First-principles data

PBEsol run on WMo4S4Se6, substitutional Te on the Se site (site 1 of 6) in a sheet, 1 in 12 finished: lattice constant a = 3.227 Å, lattice constant b = 27.88 Å, height between the outermost atoms = 3.782 Å, mean distance from the doped site to its 3 nearest neighbours = 2.697 Å, change in area per atom = 0.546 %
r²SCAN run on MgPdGa in Pnma finished: energy of formation = -0.60 eV/atom
WC run on Au3Ag5In4 in P3m1, neutral In-on-Ag antisite (next to 12 Ag), 48-atom cell finished: density of states within about 0.4 eV of the Fermi level = 0.315 states/eV per atom
PBEsol run on AgSn2Bi in P2_1/m finished: lattice constant a = 4.237 Å, lattice constant b = 8.531 Å, lattice constant c = 5.932 Å
HSE06+D3 run on PtSSe in Cm finished: mean spacing of the layers = 5.195 Å
HSE06 run on AuPO4 (gold(III) phosphate) in C2/c, substitutional Sn on the Au site, 1 in 6 finished: lattice constant a = 7.751 Å, lattice constant b = 6.010 Å, lattice constant c = 7.651 Å, change in volume per atom = 0.127 %
PBEsol run on Cu4Al in P-3m1, (10-10) slab, 9.1 Å film finished: surface energy = 1.29 J/m2
r²SCAN run on Hf2ZrTiO8 in P-42m, substitutional vanadium on the Ti site, 1 in 4 finished: net spin moment of the cell = 1 μB, largest spin moment on one atom = 0.825 μB
optB88-vdW run on BaIr2Sn2 in I4/mmm, (100) slab, 8.9 Å film finished: work function = 3.52 eV
PBEsol run on kesterite Cu2ZnSnSe4 in I-4, Ru substituting for Sn, 1 in 4 finished: substitution energy = 1.75 eV
LDA run on Sc5SnBi4 in I4/m, As substituting for Bi, 1 in 12 (remark: doubtful: it includes the strain energy of another functional's geometry) finished: substitution energy = -1.09 eV
r²SCAN+rVV10 run on Cd2SnGeP3As in P1 finished: hole mass (harmonic mean over directions) = 0.143 m_e
r²SCAN run on epsilon1-Cu3Ge in Pmmn, (001) surface, 4.5 Å film finished: work function = 4.71 eV; vs experiment: Cu3Ge (Pmmn): work function = 4.47 eV (epitaxial film on sapphire, average value, Kelvin probe force microscopy)
PBEsol run on Cd4S3Te in Pm, substitutional Tl on the Cd site (site 2 of 4), 1 in 16 finished: substitution energy = 1.24 eV
r²SCAN run on TaNb2Mo3 in Amm2 finished: volume = 16.7 Å³/atom
PBEsol run on MgHf2C in R3m, substitutional Cl on the C site, 1 in 7 finished: density of states within about 0.4 eV of the Fermi level = 0.616 states/eV per atom
SevenNet-0 (machine-learned potential) run on La6Ge2AsTe3 in P-1, neutral missing La atom (next to 1 As, 2 Ge and 3 Te), 36-atom cell, from the pure elements finished: defect formation energy = 3.18 eV
HISS run on Na3ScF6 (sodium hexafluoroscandate) in P2_1/c, (001) slab, 8.1 Å film finished: ionization energy = 10.05 eV
HSE06 run on Cs2HgBr in Cmcm (remark: doubtful: it includes the strain energy of another functional's geometry) finished: energy of formation = -1.06 eV/atom
r²SCAN run on La2RuZn4 in P4/nmm finished: volume = 19.9 Å³/atom
r²SCAN run on Co2AgCu in R-3m, (11-20) slab, 3.9 Å film finished: surface energy = 1.67 J/m2
r²SCAN+D3(BJ)-ATM run on ScTi3In3 in P6_3/m, (10-11) slab, 7.8 Å film finished: density of states within about 0.2 eV of the Fermi level = 1.047 states/eV per atom
WC run on VNbO4 in Pbcn finished: net moment = 0.33 μB/atom
PBEsol run on Y2CoIn2 in C2/m finished: mean distance from In to its 3 nearest neighbours = 2.813 Å